Simulation summary

[r2SCAN+SOC] Ti6IrPd intermetallic (#200), Pd_Ti[0] defect, 32-atom supercell, referenced to the pure elements: defect formation energy = -0.89 eV